First-principles data

* rock-salt InN (space group Fm-3m), (001) surface, 4.7 Å film: PBE+D3 electron work function 4.3 eV